First-principles data

## Fe2Sb3 (space group R-3c, #167)
GGA-PBEsol results
volume per atom: 19 Å^3/atom